First-principles data

## Ba3Zr2O7 in I4/mmm
r2SCANh results
cell volume per atom: 16.0 Å³ per atom

## GaO3Tm in P63cm, No. 185
DFT (r2SCAN) results
cell volume per atom: 11.8 Å³ per atom